Computed values

PET-OMat-S (machine-learned potential) predicts that CoPTa$_4$ (space group I422, #97) has a volume per atom of 15.6 A^3/atom.

hybrid DFT (HSE06) gives mercury(II) hexafluorosilicate (space group R$\bar{3}$, #148) (lattice fixed to that of HgGeF$_6$) a calculated energy gap of 5.28 eV.

PET-OMAD-S (machine-learned potential) predicts that TaMoAs2 (space group Imm2) has a volume per atom of 16.4 A^3/atom.

hybrid DFT (HSE06) predicts that Ba$_4$CuZn (space group P4/mmm, #123) has a lowest Γ-point phonon frequency excluding acoustic modes (imaginary reported as negative) of 23.43 cm^-1.

DFT (PBEsol) predicts that N$_3$TaV$_2$ (space group P31m, #157) has a bulk modulus K of 250 GPa.

DFT (r2SCAN) predicts that LaAuSe2 (space group Pnnm) (-4.5% biaxial strain in the (010) plane) has a volume per atom of 27.8 A^3/atom.

rVV10 gives AlS (space group P63/mmc) (remark: without LO-TO splitting) a highest phonon wavenumber at q = 0 (without LO–TO splitting) of 482 cm^-1.

PET-MAD-S 1.6 (machine-learned potential) predicts that PdRu$_4$Si$_5$ (space group P4/mmm, #123) has a heat of formation of -0.55 eV per atom.

DFT (r2SCAN) gives Ba2SrS3 (space group P-3m1) (remark: without LO-TO splitting) a highest phonon wavenumber at q = 0 (without LO–TO splitting) of 249 cm^-1.

PET-OMat-S (machine-learned potential) predicts that zinc-blende GaSb (space group F-43m) (+0.8% biaxial strain in the (111) plane) has an E$_{strain}$ of 1.261 meV per atom and an average in-plane stress (tensile positive) of 0.824 GPa.

HSE06+D3(BJ) predicts that Mo$_3$S$_5$Te$_3$Ti (space group P3m1, #156) has a volume per atom of 19.1 A^3/atom.

DFT (LDA) gives Nb4Mo3Pt (space group Pmmm) a mean density of states in a window of roughly ±0.2 eV centred on E$_F$ of 0.709 states/eV per atom.

DFT (r2SCAN) predicts that Ni$_8$PdPt (space group P4/m, #83) has a volume per atom of 11.6 A^3/atom.

TM gives MoSe$_3$TeZr (space group P3m1, #156) a mean density of states in a window of roughly ±0.2 eV centred on E$_F$ of 0.389 states/eV per atom.

r2SCAN+SOC gives ordered CdPbS$_{0.5}$Te$_{1.5}$ (space group P3m1, #156) (lattice fixed to that of Cd$_2$Hg$_2$STe$_3$) a calculated energy gap of 0.64 eV.

SevenNet-0 (machine-learned potential) predicts that AlMgSc (space group Imma, #74) has a heat of formation of -0.25 eV per atom.

DFT (PBEsol) predicts that F$_6$GeLiRb (space group P312, #149) (remark: doubtful) has a reciprocal of the direction-averaged inverse hole effective mass of 8.224 m0.

MACE-MPA-0 (machine-learned potential) predicts that Pb2MgSnSe4 (space group P2/m) (on the lattice of Pb2CdSnSe4) (remark: without LO-TO splitting) has a highest phonon wavenumber at q = 0 (without LO–TO splitting) of 170 cm^-1.

DFT (PBEsol) predicts that NiAs-type IrSb (uniaxially strained by +3.6% along [1$\bar{1}$00]) (remark: without LO-TO splitting) has a highest phonon wavenumber at q = 0 (without LO–TO splitting) of 183 cm^-1.

DFT (LDA) gives AgAlIrZr (space group F$\bar{4}$3m, #216) a mean density of states in a window of roughly ±0.2 eV centred on E$_F$ of 0.697 states/eV per atom and a mean Fermi speed of 3.568 10⁵ m/s.

In experiments on unstrained PtSi (B31, Pnma), the band gap is 0 eV (a metal, no gap). optB86b-vdW predicts that orthorhombic PtSi (space group Pnma) (+3% biaxial strain in the (100) plane, other dimensions held) has a calculated energy gap of 0.00 eV.

DFT (LDA) gives GaLaSe$_2$ (space group P2$_1$, #4) ((001) plane strained biaxially by +3%) a volume per atom of 24.4 A^3/atom.

hybrid DFT (HSE06) gives CuGe$_2$PdSr (space group I$\bar{4}$m2, #119) (at 16 gigapascals) a mean density of states in a window of roughly ±0.2 eV centred on E$_F$ of 0.320 states/eV per atom.

MS-PBEl predicts that FeNiZn2 (space group P4/mmm) has a heat of formation of -0.12 eV per atom.

DFT (r2SCAN) gives AsCu$_3$S$_4$ (space group P$\bar{4}$3m, #215) (uniaxially strained by -1% along [110]) a mean density of states in a window of roughly ±0.2 eV centred on E$_F$ of 0.273 states/eV per atom, an E$_{strain}$ of 0.489 meV per atom and a uniaxial stress (tension positive) of -0.901 GPa.

r2SCAN+D3(BJ) predicts that F$_6$LiRu (space group P312, #149) ((11$\bar{2}$0) plane strained biaxially by +3%) has a magnetic moment of 0.38 Bohr magnetons per atom.

vdW-DF-cx gives ScAlN2 (space group R-3m) (at 5 GPa) a volume per atom of 9.7 A^3/atom.

DFT (PBEsol) predicts that As$_4$Mg$_2$Sr$_3$ (space group C2/m, #12) has a calculated energy gap of 0.00 eV.

DFT (PBEsol) gives Ba2NiAgAs2 (space group P-6m2) (remark: doubtful: two programs disagree under PBEsol) a ρ × λ parallel to the c axis of 703.8 10⁻¹⁶ Ω m².

MS-B86bl gives ordered Hf$_{0.5}$Zr$_{0.5}$Al$_2$ (space group F$\bar{4}$3m, #216) a calculated energy gap of 0.00 eV.

LAK predicts that AlBN$_2$ (space group P$\bar{4}$m2, #115) (at 7.5 gigapascals) has a calculated energy gap of 4.06 eV.

r2SCAN+rVV10 predicts that Mn2F3I (space group Cm) (remark: not the ground state) has a calculated energy gap of 2.83 eV.